Computed values

| compound | system | method | remark | Eb(solute–V_Zr), neighbouring pair, positive for attraction [eV] |
|---|---|---|---|---|
| substitutional yttrium on an zirconium site in a-Ru50Zr50 | mean over sites | RPBE on r2SCAN geometries | not checked against measurements; a learned potential made the glass; only 1 site gave a value; sites were chosen for an easy hop of the host's atom | 0.31 |